Calculated properties

Within DD-PBE0 on HSE06 geometries, interstitial Nb in diamond cubic Si [Fd-3m] (charge 0, spin 1/2, about C3v symmetry, nucleus: Si with 4 Si at 2.31 to 2.40 Å and 1 Nb at 2.52 Å, 2.52 Å from the atom with the most spin) (remark: sensitive to the k-mesh) is found to have a site spin magnetisation (Voronoi-cell integration) of 0.021 electrons.